Simulation summary

| Compound | Symmetry | Method | Magnetic moment per atom [Bohr magnetons per atom] |
|---|---|---|---|
| BaGeO2(SO4) | P21 | r2SCAN meta-GGA | 0.0 |